Formula & Symmetry & System & Theory & Result \\
\hline
Ga$_{2}$BiP & I$\bar{4}$2d, #122 & start: HSE06 & G0W0@HSE06 & least direct gap by G0W0 from HSE06 0.65 eV; excess of the least direct gap over the band gap by G0W0 from HSE06 0.00 eV \\
ordered ScSe$_{0.75}$S$_{0.25}$ & Cmmm, #65 & (201) surface & r2SCAN & work function 2.88 eV \\
Zr$_{2}$TaB$_{6}$ & P6/mmm, #191 & (11$\bar{2}$1) surface & r2SCAN & surface energy 2.47 J/m2 \\
Hf$_{2}$Pd$_{2}$In & P4/mbm, #127 & (111) surface & r2SCAN & work function 3.95 eV \\
ordered Mg$_{0.4}$Hg$_{0.2}$Zn$_{0.4}$Se & C2, #5 & - & r2SCAN+rVV10 & bulk modulus 57 GPa \\
ordered Sr$_{0.75}$Ca$_{0.25}$S & Cmmm, #65 & (201) surface & r2SCAN+rVV10 & ionization energy 4.82 eV \\
RuPS & P2$_{1}$/c, #14 & - & HSE06 with spin-orbit coupling where it matters, averaged at 300 K, over all directions & mean hole mass in HSE06 0.83 mₑ \\
perovskite gadolinium manganite & - & face: (1 0 0), u: Mn 4 & r2SCAN+U with 4 eV on Mn & overpotential of oxygen evolution 0.95 V; free energy of the step from OH to O 2.18 eV; free energy of adsorbed OH 0.53 eV \\